1. sublimation Zn4(dmae)4(Me)4(s) → Zn4(dmae)4(Me)4(g), molecular crystal, sp. gr. P42/n, Z(primitive) = 2: rev-vdW-DF2 (remark: this method missed its lab check on differences between like compounds) ΔZPE of sublimation -1.4 kJ/mol
2. a-HfO₂ (6.7 OH/nm²), surface Hf atom (bonded to 6 O, and to Cl of the adsorbate; 3.1 Å below the adsorbate-free surface's top heavy atom) beside intact adsorbed HfCl4, adsorbed at an areal density of 0.84/nm²: r2SCAN ΔSCF on r2SCAN+rVV10 geometries (remark: its lab check passed, but had no case like this; one small patch, and a learned potential made the glass; less sure for a transition metal in a compound) ΔBE(Hf 4f7/2) vs. the substrate peak 0.56 eV, initial-state Hf 4f7/2 chemical shift referenced to the substrate signal 0.53 eV, final-state (screening) contribution to the Hf 4f7/2 binding energy shift from the substrate line 0.03 eV
3. periodic stack of TiO₂ and SiO₂ (101) layers sharing one rutile lattice, alternating 1 and 3 cation layers, zero stress, space group P21, axes of the ideal rutile cell: r2SCAN+rVV10 (remark: not checked against measurements; functionals disagree on how polar it is; the cell is polar, so this may be a frozen ferroelectric's response; undoped rutile TiO2 comes out much too soft) ionic polarization P_ion (nominal charges) 2.5 μC/cm2
4. a-In–Ga–Zn–O with cation ratio In:Ga:Zn = 1:2:1, O atom (of a hydroxyl; neighbours Ga at 1.92 Å (which has 5 O), Zn at 2.07 Å (5 O); H at 0.971 Å; 0.97 Å from the defect) at interstitial H (charge -1; as a hydroxyl; nearest metals Ga at 2.4 Å, Zn at 2.5 Å, Zn at 2.5 Å, In at 2.6 Å and Ga at 2.8 Å): HSE06 on r2SCAN geometries (remark: such values missed their lab check; a learned potential made the glass; metals trap two of the electrons, and in HSE06 such forms are almost never as stable as charge +1; the sign means little, as η is near 1) C_Q(¹⁷O) 7.09 MHz, asymmetry parameter η of the electric field gradient tensor 0.78
5. complexation equilibrium [Zn(H₂O)₆]²⁺ + C₄H₅NO₄²⁻ ⇌ [Zn(C₄H₅NO₄)(H₂O)₃] + 3 H₂O in water, ligand, in any protonation state: L-aspartate: PBE0-D3(BJ)/SMD//B3LYP-D4 with no outer waters (remark: the same calculation in ωB97M-V/SMD missed its lab check; the method's mean absolute error on like measurements is 8.8 log units) log K for binding at 25 °C 19.7
6. polar orthorhombic Hf₀.₅Zr₀.₅O₂ (space group 29) with cation-site La at 12.5% and compensating O vacancies on 3.12% of the O sublattice, (111) film, 0% biaxial strain, one Hf₁₄Zr₁₄La₄O₆₂ SQS: GGA-PBEsol (remark: not checked against measurements) a-axis lattice constant 5.265 Å, b lattice parameter 5.121 Å, unit-cell parameter c 5.161 Å
7. bare Ru(0001) slab, reaction HfCl4 → HfCl3* + Cl* at a full inhibitor layer of hexafluoroacetylacetone (enol) (bound by Hhfac → C5HO2F6* + ½ H2; 2.5 per nm²), less one molecule per cell,, 1.57 nm² periodic slab, gas held at 10 Pa: transition-state theory on r2SCAN+rVV10 (remark: not checked against measurements; the product can fall back, so it assumes a further step that takes 1 s; with estimated vibrations) lg(r_net / s⁻¹) per site, competing pathways excluded, T = 150 °C -2.7, lg(r_net / s⁻¹) per site, competing pathways excluded, T = 250 °C -2.1, lg(r_net / s⁻¹) per site, competing pathways excluded, T = 350 °C -1.6
8. threefold-coordinated Ga atom with one dangling bond and three N neighbours, near the interface between SiO₂ and the polar faces of GaN, 0.6 Å inside GaN from interface 1, SiO₂/GaN on the (0001) Ga face: HSE06 hybrid DFT (remark: one site in one model; this method failed its lab check on Si and SiC) Fermi level position above the GaN VBM where the stable charge state changes between +1 and 0 2.93 eV
9. polar orthorhombic Hf₀.₅Zr₀.₅O₂ (space group 29) with cation-site Mg at 6.25% and compensating O vacancies on 3.12% of the O sublattice, (111) film, 0% biaxial strain, one Hf₁₅Zr₁₅Mg₂O₆₂ SQS: r2SCAN+rVV10 (remark: not checked against measurements) a-axis lattice constant 5.229 Å, b lattice parameter 5.051 Å, unit-cell parameter c 5.064 Å
10. bare Mo(110), reaction Mo(MeCp)(CO)2(NO) → O* + C8H7MoNO2* (Mo(MeCp)(CO)2(NO) = dicarbonyl(methylcyclopentadienyl)(nitrosyl)molybdenum) at a full inhibitor layer of acetylacetone (enol) (bound by Hacac → C5H7O2* + ½ H2; 3.3 per nm²), less one molecule per cell,, 1.54 nm² cell: r2SCAN+rVV10 (remark: not checked against measurements; a spectator ligand has slipped on or left its metal; from a constrained structure, not a true saddle) ΔE‡ relative to the separated reactants -0.94 eV, change in transition-state energy due to the inhibitor (inhibited − uninhibited, most favorable site on each) 5.84 eV
11. aqueous-phase scission of the gallium–nitrogen bond in Ga(OH)₂(H₂O)-NHGa(OH)₂(H₂O) (a molecular model for GaN) by the H₂PO₄⁻ ion, pathway with the entering group first bound to the metal, at 1 M etchant with 3 more explicit waters: ωB97M-V/SMD//B3LYP-D4 (remark: this method missed its lab check; the change with temperature is unreliable; the metal has fewer neighbors than in many solids, so may react far more easily than its film; the metal may hold too few waters; ωB97M-V's barriers on metals are below measured ones; forms with a further bridge, which can be much lower, were left out) Δ‡G at 80 °C (greatest increase from the reactants or any preceding local minimum) 58.4 kJ/mol, log10 k (Eyring, per bond, k in s⁻¹, 80 °C, 1 M etchant) 4.2, Δ‡G at 160 °C (greatest increase from the reactants or any preceding local minimum) 60.5 kJ/mol, log10 k (Eyring, per bond, k in s⁻¹, 160 °C, 1 M etchant) 5.7
12. Ti₂CN [#141], Mo diffusing by the vacancy mechanism, ordered alloy, substitutional on the Ti site, paired with a Ti vacancy: r2SCAN meta-GGA Q_Bader(Mo), lowest-energy state 1.62 e, m_Mo, lowest-energy state 0.0 μ_B, relaxation volume in the lowest-energy state -1.3 Å^3, closest Mo-C contact in the lowest-energy structure 1.98 Å, closest Mo-N contact in the lowest-energy structure 2.16 Å
13. clean (110)-oriented RuAl surface, C atom (in CH3Zn; bonded to 3 H and Zn) of reacted ZnMe2 (split into CH3Zn (on Ru) and CH3 (on Al and Ru)), adsorbed at an areal density of 1.00/nm²: RPBE ΔSCF on r2SCAN+rVV10 geometries (remark: its lab check passed, but had no case like this; other products may be lower) C 1s core-level binding energy relative to EF (calibrated against one experimental peak) 283.07 eV
14. Cl transfer from adsorbed SiClOC(CH₃)(CHC(CH₃)(O)) to the Si-terminated IrSi(011) surface (lattice constants b < a < c) to give SiOC(CH₃)(CHC(CH₃)(O))* and Cl*: optB88-vdW//rev-vdW-DF2 (remark: not checked against measurements) surface reaction energy ΔE, each adsorbate in its own cell 0.37 eV
15. gaseous GeCl4(NMe3), name: tetrachloro(trimethylamine)germanium: ωB97X-D3(BJ) maximum Cl–Ge–N valence angle 180 °
16. gas-phase negative-ion formation process InBr + e⁻ → Br⁻ + In: CCSD(T)//ωB97X-D3(BJ) (remark: not checked against measurements) thermodynamic energy threshold E_thr at 0 K 0.56 eV
17. underdense amorphous InGaZnO₄ of density 5.53 g/cm³, Ga atom (bonded to 4 O at 1.83 to 1.90 Å) (the 3rd highest in coupling of 4 such), pristine, quenched model 2: HSE06 on r2SCAN geometries (remark: such values missed their lab check; a learned potential made the glass) gallium-71 quadrupolar coupling C_Q 14.6 MHz
18. single Al impurity in hydrogenated a-SiC with 42% H, EF = E_CBM − Eg/2: PBEsol on r2SCAN geometries (remark: not checked against measurements; the glass is a bond-switching model; no lower charge was tried) most stable charge state 0.00 e
19. gas-phase ion-pair formation e⁻ + i-C3F7I → i-C3F7⁺ + I⁻ + e⁻, parent molecule: heptafluoro-2-iodopropane: ωB97M-V//ωB97X-D3(BJ) (remark: not checked against measurements) thermodynamic energy threshold E_thr at 0 K 9.08 eV
20. BeO [P63mc], inversion domain boundary of the type IDB* on (11-20): r2SCAN meta-GGA (remark: not checked against measurements) fault energy per unit area 246 mJ/m²
21. an adatom of Cu on free-standing monolayer 2H-MoSe2: HSE06 hybrid DFT (remark: not checked against measurements) binding energy of the free neutral atom to the sheet (positive if bound) 0.86 eV
22. amorphous Ga₂O₃ (a-Ga₂O₃), O atom (bonded to 3 Ga; 3.27 Å from the defect) at interstitial H (charge -1; as a hydroxyl; nearest metals Ga at 2.3 Å, Ga at 2.5 Å, Ga at 2.6 Å, Ga at 2.9 Å and Ga at 3.2 Å): r2SCAN meta-GGA (remark: such values missed their lab check; a learned potential made the glass; metals trap two of the electrons, and in HSE06 such forms are almost never as stable as charge +1; includes a lasting rearrangement of the glass) C_Q(¹⁷O) 5.82 MHz, asymmetry parameter η of the electric field gradient tensor 0.28
23. CaMg2 [P63/mmc], r2SCAN structure: LAK average carrier speed at the Fermi level 6.28 ×10⁵ m/s
24. transition state for diffusion of H into the Ni-terminated δ-Ni2Si(100) surface, axes b < a < c, 1.9 H atoms/nm², between its most stable site up to 2.15 Å deep and that 2.15 to 4.3 Å deep: rev-vdW-DF2 Δz of H from the topmost clean-surface atoms (positive outward) -3.08 Å, distance between H and the closest Ni atom 1.54 Å, distance between H and the closest Si atom 1.82 Å, Bader charge on H -0.27 e
25. rhombohedral Sb2Te3 [R-3m], interstitial C, with the pure elements as reservoirs: r2SCAN+rVV10 with HSE06 band edges (remark: an unsure finite-size correction; a lower state may be missing; not checked against measurements) formation energy (EF = Eg/2) 3.36 eV, stable charge state q at midgap EF -2 e
26. 4H-silicon carbide, vacancy-assisted diffusion of substitutional S on Si sites, path: the lowest for long-range travel within one plane, charge -2: GGA-PBEsol (remark: not checked against measurements) diffusion barrier 4.42 eV
27. a-In–Ga–Zn–O with cation ratio In:Ga:Zn = 5:1:3, O atom (bonded to 3 In; to 2 In and 1 Ga without the defect; 2.79 Å from the defect) at an O vacancy holding one H (charge -1; as H on metal; the missing O was bonded to 3 In and 1 Zn; nearest metals In at 1.7 Å, Zn at 2.1 Å, In at 2.5 Å, In at 2.6 Å and In at 3.4 Å): r2SCAN meta-GGA (remark: such values missed their lab check; a learned potential made the glass; it may ionize in a larger cell; metals trap two of the electrons, and in HSE06 such forms are almost never as stable as charge +1) C_Q(¹⁷O) 5.90 MHz, asymmetry parameter η of the electric field gradient tensor 0.38
28. O vacancy–H complex near the amorphous Al₂O₃/bixbyite In₂O₃(001) interface, 7.3 Å deep in bixbyite-phase In₂O₃, relative to interface 1: HISS (remark: one site in one model; one charge is only metastable; the passivant doesn't stay bonded at the defect; its depth differs with its charge; the same calculation in HSE06 missed its lab check) charge-transition level (+3/+2) above the valence band edge of bixbyite In₂O₃ 3.87 eV
29. SiO₂/4H-SiC structure (polar faces) after nitridation, C atom (bonded to 1 H at 1.10 Å and 3 Si at 1.92 to 1.96 Å; bonded to the added H; 3.9 Å into the 4H-SiC from the interface at the Si face (0001) of 4H-SiC) at interstitial H (charge +1; 4.5 Å into the 4H-SiC from the interface at the Si face (0001) of 4H-SiC) in a stack: HSE06 ΔSCF (remark: atoms' shifts narrowly missed their lab check; one small model of the interface) C 1s chemical shift relative to the same atom in the absence of the defect 1.78 eV
30. gaseous SiH2FI, name: fluoroiodosilane: ωB97M-V//ωB97X-D3(BJ) E(cation//cation) − E(cation//neutral) -0.28 eV
31. polar orthorhombic HfO₂ (space group 29) with cation-site Ba at 3.12% and compensating O vacancies on 1.56% of the O sublattice, (111) film, -1% biaxial strain, one Hf₃₁BaO₆₃ SQS: r2SCAN meta-GGA (remark: not checked against measurements) a-axis lattice constant 5.244 Å, b lattice parameter 5.015 Å, unit-cell parameter c 5.067 Å
32. bare W(110) slab, reaction Hf(NMe2)4 → C8H23HfN4* + H* (by C-H scission; Hf(NMe2)4 = tetrakis(dimethylamido)hafnium) at a full inhibitor layer of pyridine (bound by pyridine → C5H4N* + ½ H2; 4.7 per nm²), less one molecule per cell,, A = 1.48 nm² per cell: r2SCAN+rVV10 (remark: not checked against measurements; the inhibitors move aside, over an unknown barrier) ΔE‡ relative to the separated reactants 0.15 eV, transition-state energy relative to the adsorbed state 1.30 eV, change in transition-state energy due to the inhibitor (inhibited − uninhibited, most favorable site on each) 3.77 eV, ΔE_rxn (separated reactants → adsorbed products) -0.14 eV